With r²SCAN on HSE06 geometries, we obtain for Ga_Al-S_N in wurtzite aluminum nitride (space group P6_3mc, no. 186) (charge 0, spin 1/2, about Cs symmetry, nucleus: Al with 4 N at 1.86 to 1.91 Å, 3.31 Å from the atom with the most spin) an e²qQ/h of ²⁷Al of -2.95 MHz and a net unpaired spin inside the atomic Voronoi polyhedron of 0.012 electrons.

With HSE06 on r²SCAN geometries, we obtain for N interstitial at the C-core Lomer dislocation in silicon carbide (SiC) (space group F-43m, no. 216) (Burgers vector 1/2⟨110⟩, line along ⟨110⟩, glide plane (001), core structure: 5/7 ring, one defect per 12.3 Å of line) (remark: not checked against measurements; the crystal between the cell's cores is strongly sheared) an equilibrium charge state q at the dislocation core for EF = E_VBM + Eg/2 of 1 e, a thermodynamically stable defect charge state in bulk, midgap Fermi level of 1 e, a +1/0 charge-state transition energy at the dislocation core, referenced to the bulk valence band edge of 1.54 eV, a 0/-1 charge-state transition energy at the dislocation core, referenced to the bulk valence band edge of 1.90 eV, a Fermi level above the bulk VBM at which the defect in the bulk changes between charge states +3 and +1 of 0.87 eV and a Fermi level above the bulk VBM at which the defect in the bulk changes between charge states +1 and 0 of 1.12 eV.

Calculations on substitutional Pd at the Ti site 0.4 Å below the Si/Ti-terminated TiSi(210) surface (cell axes ordered b < c < a) with r²SCAN+rVV10 on rescaled rev-vdW-DF2 geometries (remark: the same calculation in rev-vdW-DF2 missed its lab check on pure metals) yield a substitutional energy of Pd at the Ti site (μ_Pd and μ_Ti from the pure solids) of 0.36 eV and a segregation energy relative to the equivalent site 5.1 Å below the surface (negative if this site is favored) of -1.57 eV.

Calculations on atomic Cl adsorbed on Ir(111) precovered with 4.8 AlCl per nm² (1.03 nm² cell) with optB88-vdW//rev-vdW-DF2 (remark: the same calculation in rev-vdW-DF2 missed its lab check on clean surfaces) yield a surface binding energy of the adsorbate, Eb (negative if bound) of -2.97 eV and a change in adsorbate binding energy from the clean surface (positive = weakened, negative = strengthened) of 0.14 eV.

With r²SCAN, we obtain for scandium trialuminide (Al3Sc) (space group Pm-3m, no. 221) (L12 structure, P = 8 GPa held constant, [100] uniaxial tension, other stresses relaxed, stress and strain zeroed at the hydrostatic state) (remark: past the first instability in r2SCAN) an ε_trans along [010] at ε_axial = +47.5% of -5.5 %.

Calculations on interstitial O in amorphous In-Ga-Zn oxide (In:Ga:Zn = 4:2:3) with HSE06 (remark: a learned potential made the glass; not checked against measurements; it may sooner change its charge at most sites; a lower hop is often missed) yield a standard deviation over sites of the lowest single-hop barrier (charge 0, the O-O bond passes to another pair of O) of 0.23 eV.

With r²SCAN+rVV10, we obtain for one triplet O2 molecule in Ta2O5 (amorphous) (at one cell's bottleneck, in a ring of 6 Ta and 6 O atoms, centred 1.8 Å from the nearest atom of the undisturbed glass, closest contact O to O 2.25 Å) (remark: not checked against measurements; a learned potential made the glass; bonds of the glass change; the search can miss sites where the gas takes an electron or reacts; the barrier is only a lower bound for its path; one of the path's saddles is unconfirmed, so the barrier may be too low; a lower path may be missing) an ETS − E_gas for permeation (TS: highest point of the easiest path through the glass, gas: free-gas reference state) of 3.17 eV, a bottleneck energy of the easiest diffusion path through the glass, relative to the most stable site of 2.80 eV and a zero-point energy correction to the permeation barrier of 0.06 eV.

With r²SCAN-D4//rev-vdW-DF2, we obtain for solid Zn4(C5H9O2)4(Et)4 (C5H9O2 has SMILES [O-]CC1CCCO1) (crystalline molecular solid, I41/a symmetry, primitive-cell Z = 2) (remark: the same calculation in rev-vdW-DF2 missed its lab check on differences between like compounds; melting and decomposition are ignored; this method overstates metal-organics' vapor pressures, on average over tenfold) a log10 vapour pressure (Pa) at 25 °C of -8.1, a log10 vapour pressure (Pa) at 175 °C of 0.7, a log10 vapour pressure (Pa) at 225 °C of 2.6, a log10 vapour pressure (Pa) at 275 °C of 4.2 and a sublimation temperature at 1 Torr vapor pressure of 484 K.

With HSE06, we obtain for a near-interface Si vacancy, HfO2/SiO2 on (110) Si (6.5 Å into the Si from interface 4, the lower (110) face of Si against SiO2, at a site bonded to 4 Si) (remark: one site in one model; a nearby site is lower; a lower state of another sort isn't counted; this method missed its lab check) a vertical charge transition level above the Si VBM (charge 0 → -1) of 0.95 eV, a structural relaxation energy after vertical charging, q = 0 to q = -1 of 0.24 eV, a vertical charge transition level above the Si VBM (charge -1 → 0) of 0.50 eV, a structural relaxation energy after vertical charging, q = -1 to q = 0 of 0.20 eV and a ΔQ = (Σ mi ΔR_i²)^½ between charge states 0 and -1 of 3.9 amu^½ Å.

With DD-r²SCAN, we obtain for Sb on Si's site next to interstitial Si in diamond cubic Si (space group Fd-3m) (net spin 1 μB at charge 0 and 0 μB at charge -1) (remark: it has rearranged away from the named sites) a (−1/0) defect level above the top of the valence band of 0.81 eV and a (−1/0) defect level below the bottom of the conduction band of 0.34 eV.

Calculations on Se-doped AlP (F-43m, 6.25% of P sites substituted, 1.5×10²¹ cm⁻³) (without spin-orbit coupling, periodic arrangement of neutral dopant atoms, undoped bulk r2SCAN cell dimensions) with LAK on r²SCAN geometries (remark: not checked against measurements) yield a number of free electrons donated by each dopant atom of 1.

With r²SCAN+rVV10, we obtain for CO adsorbed on a bare GaP(110) slab (intact molecule, surface coverage 0.80 nm^-2) a surface deformation energy of 0.08 eV, an E_def(adsorbate) of 0.00 eV, an interaction energy between the distorted adsorbate and distorted surface of -0.60 eV, an E_ads,nl (nonlocal dispersion part of the adsorption energy) of -0.12 eV, a ΔE_ZPE on adsorption of 0.05 eV and a maximum harmonic frequency of the adsorbate of 2187 1/cm.